formula	symmetry	method	result
BaFe2Nb2(PO4)6	P2_1/c	r2SCAN+U	formation energy per atom -2.62 eV per atom
Y2Ni2Au	Cmmm	r²SCAN	CIE L* 79; a* coordinate in CIELAB color space 0.00; CIE 1976 b* coordinate 4; chroma in the CIE L*a*b* colour space 4
Mg3Au2Ga4	C2/m	r²SCAN	electronic DOS at the Fermi energy 0.29 per eV per atom
Ba4Rh3O10	P2_1/c	r²SCAN	atomic volume 14.9 Å^3/atom